Calculated properties

Within r2SCAN with HSE06 band edges, Cd on Si's site in diamond cubic Si (Fd-3m) (remark: further charges may be stable) is found to have a (-2/-1) thermodynamic transition level above the valence band edge of 1.14 eV and a (-2/-1) thermodynamic transition level below the conduction band edge of 0.01 eV. When Si (Fd-3m) is measured, the defect level above the valence band is 0.55 eV (for Cd, double acceptor, singly charged level) and the defect level below the conduction band is 0.45 eV (for Cd, double acceptor, doubly charged level). An arsenic-on-selenium antisite defect in CdAlAsSe (R3m) was studied in r2SCAN+rVV10 with HSE06 band edges (remark: further charges may be stable), where its (-1/0) thermodynamic transition level above the valence band edge equals 0.70 eV and its (-1/0) thermodynamic transition level below the conduction band edge equals 1.30 eV. Y on La's site next to Zr on La's site in hexagonal La2O3 (P-3m1) was studied in PBE0, where its (-1/+1) thermodynamic transition level above the valence band edge equals 5.16 eV. Europium on the strontium site in Sr2Sc2(B2O5)(BO3)2 (P-1) was studied in HSE06, where its (0/+1) thermodynamic transition level above the valence band edge equals 2.90 eV and its (0/+1) thermodynamic transition level below the conduction band edge equals 3.57 eV. Within HSE06, a sulfur-on-germanium antisite defect in PdGeS3 (C2/m) (remark: further charges may be stable) is found to have a (0/+1) thermodynamic transition level above the valence band edge of 1.05 eV and a (0/+1) thermodynamic transition level below the conduction band edge of 1.17 eV. Nitrogen on the oxygen site in K5AgO2S (P4/mmm) was studied in HSE06, where its (0/+1) thermodynamic transition level above the valence band edge equals 0.73 eV, its (0/+1) thermodynamic transition level below the conduction band edge equals 2.20 eV, its (-1/0) thermodynamic transition level above the valence band edge equals 2.49 eV and its (-1/0) thermodynamic transition level below the conduction band edge equals 0.45 eV. Within DD-RSH-CAM, interstitial Be in CdBeTe2 (I-42d) (remark: further charges may be stable) is found to have a (0/+2) thermodynamic transition level above the valence band edge of 1.68 eV, a (0/+2) thermodynamic transition level below the conduction band edge of 1.33 eV, a (-1/0) thermodynamic transition level above the valence band edge of 2.44 eV, a (-1/0) thermodynamic transition level below the conduction band edge of 0.57 eV, a (-2/-1) thermodynamic transition level above the valence band edge of 2.73 eV and a (-2/-1) thermodynamic transition level below the conduction band edge of 0.28 eV. Within HSE06, a magnesium vacancy in MgP2O6 (magnesium metaphosphate) (C2/c) (direct coordinates 0.25 0.25 0, Wyckoff symbol 4c) is found to have a (-2/-1) thermodynamic transition level above the valence band edge of 1.88 eV and a (-2/-1) thermodynamic transition level below the conduction band edge of 5.86 eV. Within DD-RSH-CAM, a nitrogen vacancy in CdGeN2 (cadmium germanium nitride) (I-42d) (remark: further charges may be stable) is found to have a (+1/+3) thermodynamic transition level above the valence band edge of 0.90 eV, a (+1/+3) thermodynamic transition level below the conduction band edge of 1.34 eV, a (0/+1) thermodynamic transition level above the valence band edge of 2.23 eV and a (0/+1) thermodynamic transition level below the conduction band edge of 0.02 eV. Magnesium on the hafnium site neighboring tantalum on the hafnium site in ferroelectric orthorhombic hafnium oxide was studied in PBE0 (remark: some electrons of Mg_Hf–Ta_Hf(-6) may be the host's own; Mg_Hf–Ta_Hf(-6) may not be converged; some electrons of Mg_Hf–Ta_Hf(-7) may be the host's own; Mg_Hf–Ta_Hf(-7) may not be converged), where its (-7/-6) thermodynamic transition level above the valence band edge equals 6.44 eV. N on O's site in Mg3ZnO4 (P4/mmm) (site 1d at 0.5 0.5 0.5) was studied in r2SCAN with HSE06 band edges, where its (0/+1) thermodynamic transition level above the valence band edge equals 0.97 eV, its (0/+1) thermodynamic transition level below the conduction band edge equals 3.56 eV, its (-1/0) thermodynamic transition level above the valence band edge equals 1.59 eV and its (-1/0) thermodynamic transition level below the conduction band edge equals 2.93 eV. Within r2SCAN+rVV10 with HSE06 band edges, nitrogen on the sulfur site in ordered Mg0.4Cd0.6Te0.2S0.8 (I-4m2) (crystallographic site 4f, (x, y, z) = (0, 0.5, 0.64)) (remark: further charges may be stable) is found to have a (-1/0) thermodynamic transition level above the valence band edge of 0.40 eV and a (-1/0) thermodynamic transition level below the conduction band edge of 1.37 eV.